Computed values

Compound, Symmetry, Functional, Remark, Result
Pt3Cu, P4/mmm, r²SCAN, -, volume per atom 14.4 Å^3/atom
ordered Mg0.75Cd0.125Zn0.125, I4/mmm, r²SCAN, -, phonon-limited basal-plane resistivity at 300 K 5.380 μΩ cm; e-ph resistivity at 300 K (I ∥ c) 5.394 μΩ cm; electron-phonon mass enhancement parameter λ 0.342; mean free path of electrons at 300 K 17.67 nm
Cu4Zr2Se3S3, Cm, vdW-DF2, -, calculated minimum direct energy gap 0.865 eV
Mg3Au2Ag3, P-62m, PBEsol, -, softest optical mode frequency at q = 0 (negative if unstable) 57.00 cm-1; phonon-limited basal-plane resistivity at 300 K 7.102 μΩ cm; e-ph resistivity at 300 K (I ∥ c) 6.501 μΩ cm; electron-phonon mass enhancement parameter λ 0.249; mean free path of electrons at 300 K 18.40 nm
Y2Ir2Li, Immm, PBEsol, without LO-TO splitting, maximum zone-center phonon frequency (no LO-TO splitting) 465 cm-1
K4Na2AsP, P-6m2, HSE06, -, volume per atom 31.6 Å^3/atom
Mg2BiAsO6, Cmcm, HSE06, -, calculated band gap 4.87 eV
Li2Nb2Se3Te, P3m1, HSE06, without LO-TO splitting, maximum zone-center phonon frequency (no LO-TO splitting) 391 cm-1